Within rev-vdW-DF2, the reaction Rh(C2H4)2(acac)(g) → Rh(s) + 7/2 C2H4(g) + 2 CO(g) + 1/2 H2(g) (acac: acetylacetonate) (remark: this method missed its lab check, putting depositions too far uphill) is found to have a ZPE-uncorrected reaction energy (electronic energies only) of 3.66 eV, a reaction free energy at 200 °C with each gas at 1 bar of -0.50 eV, a reaction free energy at 300 °C with each gas at 1 bar of -1.27 eV and a reaction free energy at 400 °C with each gas at 1 bar of -2.03 eV.

Within rev-vdW-DF2, the reaction MoO2I2(g) + 3/2 N2H4(g) → Mo(s) + 3/2 N2(g) + 2 H2O(g) + 2 HI(g) (remark: this method missed its lab check, putting depositions too far uphill) is found to have a ZPE-uncorrected reaction energy (electronic energies only) of 0.26 eV, a reaction free energy at 200 °C with each gas at 1 bar of -2.08 eV, a reaction free energy at 300 °C with each gas at 1 bar of -2.49 eV and a reaction free energy at 400 °C with each gas at 1 bar of -2.89 eV.

the reaction Ru(acac)2(CO)2(g) → Ru(s) + 5/2 C2H4(g) + 6 CO(g) + CH4(g) (acac: acetylacetonate) was studied in RPBE//rev-vdW-DF2 (remark: this method missed its lab check, putting depositions too far uphill), where its ZPE-uncorrected reaction energy (electronic energies only) equals 5.91 eV, its reaction free energy at 200 °C with each gas at 1 bar equals -1.09 eV, its reaction free energy at 300 °C with each gas at 1 bar equals -2.40 eV and its reaction free energy at 400 °C with each gas at 1 bar equals -3.70 eV.

Within r2SCAN+rVV10//rev-vdW-DF2, the reaction Ir(acac)(CO)2(g) + 3 (CH3)2NNH2(g) → Ir(s) + 3 CH3NCH2(g) + 3 HCN(g) + 4 CO(g) + 13/2 H2(g) (acac: acetylacetonate) (remark: this method missed its lab check, putting depositions too far uphill) is found to have a ZPE-uncorrected reaction energy (electronic energies only) of 11.25 eV, a reaction free energy at 200 °C with each gas at 1 bar of 0.63 eV, a reaction free energy at 300 °C with each gas at 1 bar of -1.16 eV and a reaction free energy at 400 °C with each gas at 1 bar of -2.97 eV.